Simulation summary

MACE-MPA-0 (machine-learned potential) run on MoTe4W, 2D sheet finished: mean 2D Young's modulus = 70.30 N/m
PET-OMAD-S (machine-learned potential) run on GeSe2, 2D sheet finished: mean 2D Young's modulus = 64.14 N/m
PBEsol run on Sb2SnTe4, 2D sheet finished: mean 2D Young's modulus = 77.97 N/m
rev-vdW-DF2 run on SSeSn, 2D sheet finished: mean 2D Young's modulus = 60.95 N/m
PBEsol run on InTe, 2D sheet finished: mean 2D Young's modulus = 19.19 N/m
PET-OMAD-S (machine-learned potential) run on Ge2In2S5, 2D sheet finished: mean 2D Young's modulus = 88.12 N/m
PBEsol run on Bi2GeS4, 2D sheet finished: mean 2D Young's modulus = 85.73 N/m
PET-OMAD-S (machine-learned potential) run on MoS2, sheet finished: mean 2D Young's modulus = 115.2 N/m
PET-OMat-S (machine-learned potential) run on AlBN2, 2D sheet finished: mean 2D Young's modulus = 145.1 N/m
PET-MAD-S 1.6 (machine-learned potential) run on CdI2, 2D sheet finished: mean 2D Young's modulus = 22.83 N/m
PBE+D3(BJ) run on In2SSe, 2D sheet finished: mean 2D Young's modulus = 50.52 N/m
r2SCAN run on Cs2O, 2D sheet finished: mean 2D Young's modulus = 13.90 N/m